Calculated properties

BeIF in P2₁/c, monoclinic was studied in HSE06+D3, where its theoretical min. direct gap equals 6.03 eV, its density ρ equals 3.59 g/cc and its decomposition energy (negative if stable) equals 44 meV/atom.
Within HSE06, KAcS₂ in R3̄m, rhombohedral is found to have a theoretical min. direct gap of 3.96 eV, a theoretical SOC-corrected band gap of 3.73 eV, a density ρ of 4.39 g/cc and a decomposition energy (negative if stable) of -103 meV/atom.
Within HSE06, LuSb₃F₁₂ in Cm, monoclinic is found to have a theoretical min. direct gap of 6.33 eV.
Rb₂Sr₂U₂O₉ in P3̄m1, trigonal was studied in r2SCANh, where its theoretical min. direct gap equals 3.33 eV, its theoretical SOC-corrected band gap equals 2.73 eV, its density ρ equals 6.32 g/cc and its decomposition energy (negative if stable) equals 70 meV/atom.
Within HSE06, Na₂CdSnTe₄ in I4̄2m, tetragonal is found to have a theoretical min. direct gap of 1.21 eV.
Within HSE06, B₁₄Se₅ in C2, monoclinic is found to have a theoretical min. direct gap of 2.77 eV.
Lu₂MgPtO₆ in P2₁/c, monoclinic was studied in HSE06, where its theoretical min. direct gap equals 4.03 eV.
Within r2SCAN+rVV10, Li4CrSe2Br3 in P-3m1 is found to have a theoretical min. direct gap of 1.72 eV.
Within r2SCAN, HfOCl₂F in P4₂/mmc, tetragonal is found to have a theoretical min. direct gap of 0.15 eV.
Within r2SCAN, NaPbLuO₄ in Pmc2₁, orthorhombic is found to have a theoretical min. direct gap of 1.73 eV.
Within PBE, Lu₂W₃O₁₂ in P4̄, tetragonal is found to have a theoretical min. direct gap of 4.16 eV.
HgO in Cmcm was studied in HSE06, where its theoretical min. direct gap equals 3.07 eV.